First-principles data

[DFT (r2SCAN)] AlBN₂ (#26), biaxial ε∥ = -3.6%, (100) plane: longest distance from B to its first shell of neighbours = 1.685 Å, strain normal to the (100) plane = 2.182 %
[DFT (r2SCAN)] Ca₂Co₂BSi (#71), biaxial ε∥ = -3%, (100) plane: longest distance from B to its first shell of neighbours = 1.777 Å, strain normal to the (100) plane = 2.693 %
[DFT (r2SCAN)] CrB-type NbB (#63), biaxial ε∥ = +0.8%, (001) plane: longest distance from B to its first shell of neighbours = 1.876 Å, strain normal to the (001) plane = -0.410 %
[DFT (r2SCAN)] AlBP2 (Pmn21), +2.25% uniaxial strain along [100]: longest distance from B to its first shell of neighbours = 2.113 Å, mean transverse strain = -0.295 %
[DFT (r2SCAN)] In₂AlBAs₄ (#38), biaxial ε∥ = +2.25%, (001) plane: longest distance from B to its first shell of neighbours = 2.356 Å, strain normal to the (001) plane = -2.179 %
[hybrid DFT (HSE06)] Al₃BNP₃ (#8), pressure: 6 GPa: longest distance from B to its first shell of neighbours = 1.594 Å, change in volume = -4.751 %
[HSE06+D3] BClBrI (#11), pressure: 1 GPa: longest distance from B to its first shell of neighbours = 2.105 Å, change in volume = -15.29 %
[DFT (r2SCAN)] GaB4As3PSb (P1), -1.6% uniaxial strain along [100]: longest distance from B to its first shell of neighbours = 2.280 Å, mean transverse strain = 0.379 %